Simulation summary

Calculations on a Ga vacancy near the interface of Al2SiO5 on GaN(0001) (6.1 Å into the GaN from interface 1, the Ga face, (0001), of GaN against Al2SiO5, at a site bonded to 4 N, Fermi level at the VBM of GaN, against α-Ga) with r²SCAN (remark: one site in one model; a broken-symmetry spin state; not checked against measurements) yield a formation energy for a defect charge of +1 of 7.40 eV.